Y8GaGe3Te4 [R-3m], neutral Y vacancy (next to 3 Ge and 3 Te), 32-atom cell; GGA-PBEsol; density of states within about 0.4 eV of the Fermi level: 0.553 states/eV per atom
rhombohedral iron(III) oxide (Fe2O3) [R-3c, #167], (0001) surface plane, 6.6 Å film; WC; net magnetic moment: 0.9 μB per atom
rhombohedral La8Ir3 intermetallic [R-3, #148]; r²SCAN; lattice constant a: 10.14 Å; lattice constant c: 12.31 Å; density: 7.678 g/cm³; mean distance to the nearest neighbour: 2.893 Å; shortest distance between two atoms: 2.886 Å
tetragonal ordered Zn0.5Cd0.5SnSb2 [I-4, #82]; HSE; hole mass (harmonic mean over directions): 0.051 m_e; energy of mixing from ZnSnSb2 and CdSnSb2 in the I-42d structure: 4.167 meV/atom
Ca3Pt4Si2 [C2/m], As substituting for Si, 1 in 6; HSE; density of states within about 0.4 eV of the Fermi level: 0.366 states/eV per atom
Ca2AgIn5 [I4/mmm]; r²SCAN; density of states within about 0.4 eV of the Fermi level: 0.440 states/eV per atom
tetragonal Ti2MnIr2CoAl2 [P-4m2, #115]; r²SCAN (remark: doubtful); lattice constant a: 4.242 Å; lattice constant c: 5.976 Å
Hf2ZnN, (11-20) film, about 10 Å thick (on the ordered crystal's own axes); HSE03 (remark: doubtful: this k-mesh is coarse for a metal); work function: 3.3 eV
Cd2SnO4 [Pbam], Ru substituting for Sn, 1 in 4; r²SCAN; net spin moment of the cell: 2.003 μB
Zr2TiSiO8 [Cmm2], neutral Zr vacancy (site 2 of 2), 48-atom cell, from the pure elements; r2SCAN+D3(BJ) (remark: doubtful); formation energy: 15.7 eV
rhombohedral lead tin oxide (Pb3SnO6) [R-3, #148], (11-20) surface plane, 5.9 Å film; r2SCAN+rVV10 (remark: doubtful: it includes the strain energy of another functional's geometry); surface energy: 0.8 J/m²
Mg3YCu3, (0001) film, about 9 Å thick (on the ordered crystal's own axes), with Li for the outermost Mg; HSE12s; computed band gap: 0.0 eV
monoclinic KHClI [Pm, #6], neutral H vacancy (V_H), 32-atom cell; GGA-PBEsol; computed widest gap near the Fermi level: 3.119 eV; computed gap between filled and empty levels: 0.613 eV
copper zirconium sulfide (Cu2ZrS3), S-site As (As_S) (next to 2 Cu and 2 Zr) in a sheet, 1 in 18; r²SCAN; lattice constant a: 3.643 Å; lattice constant b: 11.02 Å; height between the outermost atoms: 3.259 Å; mean distance from the doped site to its 4 nearest neighbours: 2.534 Å; change in area per atom: -0.065 %
monoclinic AgCu4 intermetallic [C2/m, #12], (001) surface plane, 8.2 Å film; r²SCAN; work function: 4.3 eV
rhombohedral Ti3Ni4 intermetallic [R-3, #148], Ti-site Bi (Bi_Ti), 1 in 12; BEEF-vdW (remark: doubtful: the cells may differ in a second way, such as a distortion that only some of them made, so their differences needn't come from the stated change); density of states within about 0.4 eV of the Fermi level: 0.796 states/eV per atom
monoclinic calcium tin bromide (CaSnBr4) [C2/m, #12], neutral O interstitial (O_i), 36-atom cell; r2SCAN0; computed widest gap near the Fermi level: 3.748 eV; computed gap between filled and empty levels: 3.748 eV
trigonal RbGaSbH [P3m1, #156]; N12 (remark: doubtful); hole mass (harmonic mean over directions): 0.098 m_e
RuPtNi2Al4 [P4/mmm], Au substituting for Ni (site 1 of 2), 1 in 8; GGA-PBEsol; substitution energy: 1.1 eV
cubic YAu5 intermetallic [F-43m, #216]; HSE (remark: doubtful: it includes the strain energy of another functional's geometry); formation energy: -0.5 eV per atom
hexagonal niobium digermanide (NbGe2) [P6422, #181]; OFR2; density of states within about 0.4 eV of the Fermi level: 0.351 states/eV per atom
monoclinic Mg2La3Ga9 intermetallic [C2/m, #12]; r²SCAN; lattice constant a: 14.17 Å; lattice constant b: 10.03 Å; lattice constant c: 4.349 Å
orthorhombic calcium niobium nitride (Ca2NbN3) [Cmc21, #36], N-site C (C_N) (5-fold site), 16.7% C; r2SCAN+D3(BJ)-ATM; net spin moment of the cell: 1 μB; largest spin moment on one atom: 0.476 μB
YVOSe2 [C2/m], La substituting for Y, 1 in 6; r²SCAN; substitution energy: -0.2 eV